Task: estimate the r2SCAN+rVV10 result for B1-phase GaN with Li occupying 12.5% and P occupying 12.5% of cation sites (fully relaxed Ga$_{36}$Li$_{6}$P$_{6}$N$_{48}$ supercell, one special quasi-random structure) (remark: this method missed its lab check).
Answer: relative energy with respect to the wurtzite phase 599.0 meV per formula unit

Q: What does HSE06 on r2SCAN+rVV10 geometries give for B1-phase AlN with B occupying 8.33% and Y occupying 8.33% of cation sites (fully relaxed Al$_{40}$B$_{4}$Y$_{4}$N$_{48}$ supercell, one special quasi-random structure) (remark: the same calculation in r2SCAN+rVV10 missed its lab check)?
A: The relative energy with respect to the wurtzite phase is 330.2 meV per formula unit.

Q: What does DFT-PBEsol give for zinc-blende-type AlN alloyed with Sr and Ti at cation fractions of 8.33% and 8.33%, respectively (fully relaxed Al$_{40}$Sr$_{4}$Ti$_{4}$N$_{48}$ supercell, one special quasi-random structure) (remark: not checked against measurements)?
A: The relative energy with respect to the wurtzite phase is 44.1 meV per formula unit.

Q: What does HSE06 on r2SCAN+rVV10 geometries give for the zinc-blende phase of Al$_{0.75}$Sc$_{0.25}$N in which calcium substitutes for 4.17% of the cations and oxygen for 4.17% of the anions (fully relaxed Al$_{34}$Sc$_{12}$Ca$_{2}$N$_{46}$O$_{2}$ supercell, one special quasi-random structure) (remark: not checked against measurements)?
A: The relative energy with respect to the wurtzite phase is 120.4 meV per formula unit.

Task: estimate the r2SCAN+rVV10 result for zinc-blende-type GaN alloyed with Ca and Ge at cation fractions of 4.17% and 4.17%, respectively (fully relaxed Ga$_{44}$Ca$_{2}$Ge$_{2}$N$_{48}$ supercell, one special quasi-random structure) (remark: not checked against measurements).
Answer: relative energy with respect to the wurtzite phase 28.4 meV per formula unit

Q: What does DFT (r2SCAN) give for layered hexagonal (held flat) BeO with Mg on 41.7% of the cation sites (stress-free, one quasi-random Be28Mg20O48 cell) (remark: not checked against measurements)?
A: The relative energy with respect to the wurtzite phase is 163.5 meV per formula unit.

Task: estimate the r2SCAN+rVV10 result for zinc blende ZnS doped with 41.7% Cd on the cation sites (fully relaxed Zn$_{28}$Cd$_{20}$S$_{48}$ supercell, one special quasi-random structure) (remark: not checked against measurements).
Answer: relative energy with respect to the wurtzite phase -6.3 meV per formula unit

Q: What does DFT-PBEsol give for layered hexagonal (held flat) GaN with Be on 8.33% of the cation sites and Zr on 8.33% of the cation sites (stress-free, one quasi-random Ga40Be4Zr4N48 cell) (remark: not checked against measurements)?
A: The relative energy with respect to the wurtzite phase is 344.3 meV per formula unit.

Q: What does DFT (r2SCAN) give for rock salt AlN with Mg on 8.33% of the cation sites and Ge on 8.33% of the cation sites (stress-free, one quasi-random Al40Mg4Ge4N48 cell) (remark: the same calculation in r2SCAN+rVV10 missed its lab check)?
A: The relative energy with respect to the wurtzite phase is 351.9 meV per formula unit.

Q: What does DFT-PBEsol give for B1-phase AlN with Ga occupying 8.33% and La occupying 8.33% of cation sites (fully relaxed Al$_{40}$Ga$_{4}$La$_{4}$N$_{48}$ supercell, one special quasi-random structure) (remark: the same calculation in r2SCAN+rVV10 missed its lab check)?
A: The relative energy with respect to the wurtzite phase is 395.2 meV per formula unit.

Q: What does HSE06 on r2SCAN+rVV10 geometries give for B1-phase GaN with Mg occupying 8.33% and Ge occupying 8.33% of cation sites (fully relaxed Ga$_{40}$Mg$_{4}$Ge$_{4}$N$_{48}$ supercell, one special quasi-random structure) (remark: the same calculation in r2SCAN+rVV10 missed its lab check)?
A: The relative energy with respect to the wurtzite phase is 820.4 meV per formula unit.

Q: What does r2SCAN+rVV10 give for the zinc-blende phase of Al$_{0.75}$Sc$_{0.25}$N in which hafnium substitutes for 4.17% of the cations and carbon for 4.17% of the anions (fully relaxed Al$_{34}$Sc$_{12}$Hf$_{2}$C$_{2}$N$_{46}$ supercell, one special quasi-random structure) (remark: not checked against measurements)?
A: The relative energy with respect to the wurtzite phase is 118.2 meV per formula unit.

Task: estimate the HSE06 on r2SCAN+rVV10 geometries result for B1-phase Al$_{0.75}$Sc$_{0.25}$N with Mg occupying 4.17% and Si occupying 4.17% of cation sites (fully relaxed Al$_{32}$Sc$_{12}$Si$_{2}$Mg$_{2}$N$_{48}$ supercell, one special quasi-random structure) (remark: the same calculation in r2SCAN+rVV10 missed its lab check).
Answer: relative energy with respect to the wurtzite phase 176.4 meV per formula unit

Task: estimate the r2SCAN+rVV10 result for layered h-AlN (constrained flat) doped with 2.08 cat.% Hf and with C on 2.08% of the anion sites (fully relaxed Al$_{47}$HfCN$_{47}$ supercell, one special quasi-random structure) (remark: not checked against measurements).
Answer: relative energy with respect to the wurtzite phase 208.5 meV per formula unit

Q: What does DFT (r2SCAN) give for B1-phase Al$_{0.67}$Sc$_{0.33}$N with Ca occupying 8.33% and Hf occupying 8.33% of cation sites (fully relaxed Al$_{24}$Sc$_{16}$Hf$_{4}$Ca$_{4}$N$_{48}$ supercell, one special quasi-random structure) (remark: the same calculation in r2SCAN+rVV10 missed its lab check)?
A: The relative energy with respect to the wurtzite phase is 90.3 meV per formula unit.

Q: What does HSE06 on r2SCAN+rVV10 geometries give for zinc-blende-type GaN alloyed with Li and Ti at cation fractions of 12.5% and 25%, respectively (fully relaxed Ga$_{30}$Ti$_{12}$Li$_{6}$N$_{48}$ supercell, one special quasi-random structure) (remark: not checked against measurements)?
A: The relative energy with respect to the wurtzite phase is 95.1 meV per formula unit.

Task: estimate the r2SCAN+rVV10 result for zinc blende GaN doped with 4.17% Cr on the cation sites (fully relaxed Ga$_{46}$Cr$_{2}$N$_{48}$ supercell, one special quasi-random structure) (remark: not checked against measurements).
Answer: relative energy with respect to the wurtzite phase 14.4 meV per formula unit

Q: What does DFT (LDA) give for Ce-substituted ZnO in the rocksalt structure (cation-site occupancy: 4.17% Ce, 4.17% compensating vacancies) (fully relaxed Zn$_{44}$Ce$_{2}$O$_{48}$ supercell, one special quasi-random structure) (remark: the same calculation in r2SCAN+rVV10 missed its lab check)?
A: The relative energy with respect to the wurtzite phase is 172.4 meV per formula unit.

Q: What does r2SCAN+rVV10 give for Hf-substituted ZnO in the rocksalt structure (cation-site occupancy: 4.17% Hf, 4.17% compensating vacancies) (fully relaxed Zn$_{44}$Hf$_{2}$O$_{48}$ supercell, one special quasi-random structure) (remark: this method missed its lab check)?
A: The relative energy with respect to the wurtzite phase is 70.0 meV per formula unit.

Q: What does DFT (LDA) give for layered hexagonal (held flat) GaN with Zn on 37.5% of the cation sites and W on 12.5% of the cation sites (stress-free, one quasi-random Ga24Zn18W6N48 cell) (remark: not checked against measurements; a structure has almost no gap, so the k-mesh may be too coarse; an electronic state is unsure)?
A: The relative energy with respect to the wurtzite phase is 203.1 meV per formula unit.

Task: estimate the HSE06 on r2SCAN+rVV10 geometries result for B1-phase AlN with Be occupying 4.17% and Zr occupying 4.17% of cation sites (fully relaxed Al$_{44}$Be$_{2}$Zr$_{2}$N$_{48}$ supercell, one special quasi-random structure) (remark: the same calculation in r2SCAN+rVV10 missed its lab check).
Answer: relative energy with respect to the wurtzite phase 293.3 meV per formula unit

Q: What does HSE06 on r2SCAN+rVV10 geometries give for In-substituted ZnO in the rocksalt structure (cation-site occupancy: 8.33% In, 4.17% compensating vacancies) (fully relaxed Zn$_{42}$In$_{4}$O$_{48}$ supercell, one special quasi-random structure) (remark: the same calculation in r2SCAN+rVV10 missed its lab check)?
A: The relative energy with respect to the wurtzite phase is 183.5 meV per formula unit.

Q: What does DFT (LDA) give for B1-phase GaN with Mg occupying 4.17% and Sn occupying 4.17% of cation sites (fully relaxed Ga$_{44}$Mg$_{2}$Sn$_{2}$N$_{48}$ supercell, one special quasi-random structure) (remark: the same calculation in r2SCAN+rVV10 missed its lab check)?
A: The relative energy with respect to the wurtzite phase is 796.1 meV per formula unit.

Task: estimate the DFT (r2SCAN) result for zinc blende AlN with Li on 8.33% of the cation sites and Ta on 8.33% of the cation sites (stress-free, one quasi-random Al40Li4Ta4N48 cell) (remark: not checked against measurements).
Answer: relative energy with respect to the wurtzite phase 12.2 meV per formula unit